Calculated properties

formula	space group	case	theory	remark	result
Sn4GeTe4Se	R3m	holes	HSE06 with spin–orbit coupling	-	highest power factor over relaxation time (300 K) 15 ×10¹⁰ W/(m K² s); highest power factor over relaxation time (600 K) 45 ×10¹⁰ W/(m K² s); highest power factor over relaxation time (900 K) 78 ×10¹⁰ W/(m K² s)
Sr6SnO8	Fm-3m	valence-band holes	HSE06 with spin–orbit coupling	-	highest power factor over relaxation time (300 K) 24 ×10¹⁰ W/(m K² s); highest power factor over relaxation time (600 K) 34 ×10¹⁰ W/(m K² s); highest power factor over relaxation time (900 K) 39 ×10¹⁰ W/(m K² s)
SrZnOSe	P63mc	valence-band holes	HSE06 with spin–orbit coupling	-	highest power factor over relaxation time (with a coefficient of at least 100 microvolt per K, 300 K) 4.0 ×10¹⁰ W/(m K² s); highest power factor over relaxation time (with a coefficient of at least 100 microvolt per K, 600 K) 17 ×10¹⁰ W/(m K² s)
Ba2SrBi2	Cmc21	conduction electrons	r²SCAN with spin–orbit coupling	The undoped crystal's own electrons and holes change the coefficient by 10 μV/K or more up to 10¹⁸ per cm³ at 900 K, and the second set's often at heavier doping and lower temperature too. Those values hang on the gap, and on giving electrons and holes the same relaxation time. r2SCAN usually makes a gap too narrow. HSE06 gives these bands a gap of 0.88 eV	highest power factor over relaxation time (600 K) 9.0 ×10¹⁰ W/(m K² s)
Cu4Mo5O17	P-1	conduction electrons	HSE06 with spin–orbit coupling	The electrons are so heavy that they may hop rather than move in bands, which the calculation assumes	highest power factor over relaxation time (600 K) 5.9 ×10¹⁰ W/(m K² s); highest power factor over relaxation time (900 K) 6.9 ×10¹⁰ W/(m K² s)
Ge7Si25	P1	conduction electrons	r²SCAN with spin–orbit coupling	The undoped crystal's own electrons and holes change the coefficient by 10 μV/K or more up to 10¹⁹ per cm³ at 900 K, and the second set's often at heavier doping and lower temperature too. Those values hang on the gap, and on giving electrons and holes the same relaxation time. r2SCAN usually makes a gap too narrow. HSE06 gives these bands a gap of 1.04 eV	highest power factor over relaxation time (900 K) 76 ×10¹⁰ W/(m K² s)
MgH4C4O6	C2/c	valence-band holes	r²SCAN with spin–orbit coupling	The holes are so heavy that they may hop rather than move in bands, which the calculation assumes	highest power factor over relaxation time (600 K) 9.2 ×10¹⁰ W/(m K² s); highest power factor over relaxation time (900 K) 8.0 ×10¹⁰ W/(m K² s)
Sr2CaPN	P4/mmm	valence-band holes	HSE06 with spin–orbit coupling	-	highest power factor over relaxation time (with a coefficient of at least 100 microvolt per K, 300 K) 5.2 ×10¹⁰ W/(m K² s)